Calculations on a Ga atom (bonded to 5 O; 3.58 Å from the defect) at an O vacancy holding one H (charge -1; as H on metal; the missing O was bonded to 1 In, 2 Ga and 1 Zn; nearest metals Zn at 2.1 Å, In at 2.2 Å, Ga at 2.2 Å, Ga at 2.8 Å and Zn at 3.1 Å) in amorphous In-Ga-Zn-O (In:Ga:Zn = 1:4:1) with LAK on r2SCAN geometries (remark: such values missed their lab check; a learned potential made the glass; it may ionize in a larger cell; metals trap two of the electrons, and in HSE06 such forms are almost never as stable as charge +1) yield a quadrupole coupling C_Q of ⁷¹Ga of -11.1 MHz. Calculations on a Ga atom (bonded to 4 O; 3.04 Å from the defect) at interstitial H (charge -1; as H on metal; nearest metals Ga at 1.5 Å, Ga at 2.5 Å, Ga at 2.8 Å, Ga at 3.0 Å and Ga at 3.2 Å) in amorphous Ga2O3 with HSE06 on r2SCAN geometries (remark: such values missed their lab check; a learned potential made the glass; usually not the lowest form at this charge; includes a lasting rearrangement of the glass) yield a quadrupole coupling C_Q of ⁷¹Ga of -7.4 MHz. With r2SCAN, we obtain for a Ga atom (bonded to 4 O; 3.69 Å from the defect) at interstitial H (charge +1; as a hydroxyl; nearest metals Ga at 2.4 Å, Zn at 2.5 Å, Zn at 2.5 Å, Ga at 2.6 Å and Ga at 2.8 Å) in amorphous Ga-Zn-O with Ga:Zn = 5:1 (remark: such values missed their lab check; a learned potential made the glass; the sign means little, as η is near 1) a quadrupole coupling C_Q of ⁷¹Ga of 12.7 MHz and a field-gradient asymmetry η of 0.96. Calculations on a Ga atom (bonded to 4 O at 1.84 to 1.88 Å) (the higher in coupling of 2 such) in amorphous In-Ga-O with In:Ga = 1:5 (sample 8, generated by quenching, no defect introduced) with HSE06 on r2SCAN geometries (remark: such values missed their lab check; a learned potential made the glass) yield a quadrupole coupling C_Q of ⁷¹Ga of 11.3 MHz. Calculations on a Ga atom (bonded to 4 O; 3.49 Å from the defect) at interstitial H (charge -1; as a hydroxyl; nearest metals Ga at 2.3 Å, Zn at 2.5 Å, In at 2.6 Å, Ga at 3.1 Å and In at 3.1 Å) in amorphous In-Ga-Zn-O (In:Ga:Zn = 2:3:1) with LAK on r2SCAN geometries (remark: such values missed their lab check; a learned potential made the glass; metals trap two of the electrons, and in HSE06 such forms are almost never as stable as charge +1; includes a lasting rearrangement of the glass) yield a quadrupole coupling C_Q of ⁷¹Ga of 24.7 MHz. Calculations on a Ga atom (bonded to 4 O; to 5 O without the defect; 3.95 Å from the defect) at an O vacancy with one H 2.1 Å away (charge -1; as H on metal; the missing O was bonded to 2 In and 1 Ga; the metals nearest to the vacant site are Ga at 1.6 Å, In at 2.0 Å, In at 2.2 Å, In at 3.7 Å and Ga at 3.7 Å) in amorphous In-Ga oxide (In:Ga = 1:1) with LAK on r2SCAN geometries (remark: such values missed their lab check; a learned potential made the glass; it may ionize in a larger cell; metals trap two of the electrons, and in HSE06 such forms are almost never as stable as charge +1) yield a quadrupole coupling C_Q of ⁷¹Ga of 21.2 MHz. Calculations on a Ga atom (with a share of the trapped electrons; neighbours O at 1.87, 1.88 and 2.10 Å; nearest metal Zn at 2.62 Å; 1.49 Å from the defect) at an O vacancy (charge 0; the missing O was bonded to 1 Ga and 2 Zn; nearest metals Ga at 1.5 Å, Zn at 1.6 Å, Zn at 1.8 Å, Zn at 2.9 Å and Zn at 3.8 Å) in amorphous Ga-Zn-O with Ga:Zn = 1:1 with HSE06 on r2SCAN geometries (remark: such values missed their lab check; a learned potential made the glass; the sign means little, as η is near 1) yield a quadrupole coupling C_Q of ⁷¹Ga of -29.5 MHz and a field-gradient asymmetry η of 1. With HSE06 on r2SCAN geometries, we obtain for a Ga atom (bonded to 4 O; to 5 O without the defect; 2.52 Å from the defect) at an O vacancy (charge +2; the missing O was bonded to 2 In, 1 Ga and 1 Zn; nearest metals In at 2.3 Å, In at 2.5 Å, Ga at 2.5 Å, Zn at 2.5 Å and In at 3.3 Å) in amorphous In-Ga-Zn oxide (In:Ga:Zn = 1:2:1) (remark: such values missed their lab check; a learned potential made the glass) a quadrupole coupling C_Q of ⁷¹Ga of 14.2 MHz. Calculations on a Ga atom (bonded to 5 O at 1.85 to 2.02 Å) in amorphous Ga-Zn oxide (Ga:Zn = 2:1) (defect-free, quenched sample 4) with r2SCAN (remark: such values missed their lab check; a learned potential made the glass) yield a quadrupole coupling C_Q of ⁷¹Ga of 8.0 MHz and a field-gradient asymmetry η of 0.70. With HSE06 on r2SCAN geometries, we obtain for a Ga atom (bonded to 4 O; 2.88 Å from the defect) at interstitial H (charge -1; as H on metal; nearest metals Zn at 1.6 Å, Ga at 2.9 Å, Zn at 3.0 Å, Zn at 3.2 Å and Ga at 3.4 Å) in amorphous Ga-Zn-O with Ga:Zn = 1:2 (remark: such values missed their lab check; a learned potential made the glass; usually not the lowest form at this charge) a quadrupole coupling C_Q of ⁷¹Ga of 18.0 MHz. With HSE06 on r2SCAN geometries, we obtain for a Ga atom (bonded to 4 O at 1.80 to 1.92 Å) in amorphous Ga-Zn-O with Ga:Zn = 1:5 (sample 3, generated by quenching, no defect introduced) (remark: such values missed their lab check; a learned potential made the glass) a quadrupole coupling C_Q of ⁷¹Ga of 13.1 MHz. With r2SCAN, we obtain for a Ga atom (bonded to 4 O; 3.76 Å from the defect) at interstitial H (charge +1; as a hydroxyl; nearest metals Ga at 2.4 Å, In at 2.8 Å, Ga at 2.8 Å, In at 3.0 Å and Ga at 3.1 Å) in amorphous In-Ga oxide (In:Ga = 1:2) (remark: such values missed their lab check; a learned potential made the glass) a quadrupole coupling C_Q of ⁷¹Ga of 13.0 MHz and a field-gradient asymmetry η of 0.22. With LAK on r2SCAN geometries, we obtain for a Ga atom (bonded to 4 O; to 5 O without the defect; 2.86 Å from the defect) at interstitial H (charge +1; as a hydroxyl; nearest metals Zn at 2.3 Å, Ga at 2.5 Å, Zn at 2.5 Å, In at 2.7 Å and Ga at 2.9 Å) in amorphous In-Ga-Zn-O (In:Ga:Zn = 2:1:2) (remark: such values missed their lab check; a learned potential made the glass; the sign means little, as η is near 1) a quadrupole coupling C_Q of ⁷¹Ga of 15.0 MHz. Calculations on a Ga atom (bonded to 4 O; 2.71 Å from the defect) at an O vacancy with one H 4.1 Å away (charge -1; as H on metal; the missing O was bonded to 3 In and 1 Ga; the metals nearest to the vacant site are In at 1.6 Å, In at 1.7 Å, In at 2.5 Å, In at 3.3 Å and In at 3.4 Å) in amorphous In-Ga-Zn oxide (In:Ga:Zn = 4:1:1) with HSE06 on r2SCAN geometries (remark: such values missed their lab check; a learned potential made the glass; it may ionize in a larger cell; metals trap two of the electrons, and in HSE06 such forms are almost never as stable as charge +1) yield a quadrupole coupling C_Q of ⁷¹Ga of 22.8 MHz. Calculations on a Ga atom (neighbours O at 1.83, 1.84, 2.06 and 2.30 Å; H at 1.59 Å; nearest metal Zn at 3.00 Å; 1.59 Å from the defect) at an O vacancy holding one H (charge -1; as H on metal; the missing O was bonded to 2 In and 2 Ga; nearest metals Ga at 1.6 Å, In at 2.1 Å, Ga at 2.2 Å, In at 2.8 Å and Zn at 3.4 Å) in amorphous In-Ga-Zn-O (In:Ga:Zn = 3:2:1) with HSE06 on r2SCAN geometries (remark: such values missed their lab check; a learned potential made the glass; it may ionize in a larger cell; metals trap two of the electrons, and in HSE06 such forms are almost never as stable as charge +1) yield a quadrupole coupling C_Q of ⁷¹Ga of 33.1 MHz and a field-gradient asymmetry η of 0.53. With HSE06 on r2SCAN geometries, we obtain for a Ga atom (bonded to 4 O and 1 H; to 4 O without the defect; 1.92 Å from the defect) at interstitial H (charge -1; as H on metal; nearest metals Zn at 1.7 Å, Ga at 1.9 Å, Zn at 2.1 Å, Ga at 2.4 Å and Zn at 2.9 Å) in amorphous In-Ga-Zn-O (In:Ga:Zn = 1:3:6) (remark: such values missed their lab check; a learned potential made the glass; usually not the lowest form at this charge) a quadrupole coupling C_Q of ⁷¹Ga of -15.2 MHz. With r2SCAN, we obtain for a Ga atom (bonded to 4 O; to 5 O without the defect; 2.42 Å from the defect) at interstitial H (charge -1; as a hydroxyl; nearest metals Ga at 2.4 Å, In at 2.5 Å, In at 2.7 Å, In at 2.7 Å and In at 2.8 Å) in amorphous In-Ga-O with In:Ga = 2:1 (remark: such values missed their lab check; a learned potential made the glass; metals trap two of the electrons, and in HSE06 such forms are almost never as stable as charge +1) a quadrupole coupling C_Q of ⁷¹Ga of 21.1 MHz and a field-gradient asymmetry η of 0.59. Calculations on a Ga atom (bonded to 4 O; 3.24 Å from the defect) at an O vacancy with one H 4.2 Å away (charge -1; as H on metal; the missing O was bonded to 2 In, 1 Ga and 1 Zn; the metals nearest to the vacant site are In at 1.6 Å, In at 2.0 Å, Zn at 2.2 Å, Ga at 3.3 Å and Ga at 3.4 Å) in InGaZnO4 (amorphous) with HSE06 on r2SCAN geometries (remark: such values missed their lab check; a learned potential made the glass; metals trap two of the electrons, and in HSE06 such forms are almost never as stable as charge +1) yield a quadrupole coupling C_Q of ⁷¹Ga of 26.0 MHz.